Cu (copper) [Fm3̄m], interstitial O paired with Mo substituting for Cu, supercell with 108 lattice sites by RPBE on rescaled r2SCAN geometries (remark: not checked against measurements) => binding energy of the lowest-energy configuration found (positive = attractive) 0.728 eV